B19 TiAu martensite, +1.5% biaxial strain in the (001) plane, other dimensions held by HSE06 hybrid DFT => lowest Γ-point phonon frequency excluding acoustic modes (imaginary reported as negative) 70.76 cm⁻¹
VAu₄ [#139], +3% biaxial strain in the (001) plane by DFT (PBEsol) => lowest Γ-point phonon frequency excluding acoustic modes (imaginary reported as negative) 57.33 cm⁻¹
CdHg₅S₄Te₂ [#156], +3% uniaxial strain along [11-20] by SOGGA => lowest Γ-point phonon frequency excluding acoustic modes (imaginary reported as negative) 14.16 cm⁻¹
Cd3TeS2 [C2] by DFT (PBEsol) => lowest Γ-point phonon frequency excluding acoustic modes (imaginary reported as negative) 23.69 cm⁻¹
SnSi₇ [#25], at 1.5 GPa by DFT (PBEsol) => lowest Γ-point phonon frequency excluding acoustic modes (imaginary reported as negative) 70.38 cm⁻¹, direction-averaged lattice contribution to the thermal conductivity at 300 K 34.19 W m-1 K-1, isotopically pure lattice thermal conductivity κ_pure at 300 K, averaged over x, y and z 36.53 W m-1 K-1
Cs₂CaO₂ [#164] by r2SCAN meta-GGA => lowest Γ-point phonon frequency excluding acoustic modes (imaginary reported as negative) 43.62 cm⁻¹, direction-averaged lattice contribution to the thermal conductivity at 300 K 2.219 W m-1 K-1, 300 K lattice thermal conductivity (LTC) transverse to the c axis 3.053 W m-1 K-1, c-axis κ_lat at 300 K 0.549 W m-1 K-1, isotopically pure lattice thermal conductivity κ_pure at 300 K, averaged over x, y and z 2.219 W m-1 K-1
Co2HfSi2 [I4/mmm], +1.2% shear strain between [100] and [001] by HSE06 hybrid DFT => lowest Γ-point phonon frequency excluding acoustic modes (imaginary reported as negative) 139.7 cm⁻¹
HfZrMoRh [#216] by r2SCAN meta-GGA => lowest Γ-point phonon frequency excluding acoustic modes (imaginary reported as negative) 151.5 cm⁻¹, λe-ph 0.287, electron MFP at 300 K 10.18 nm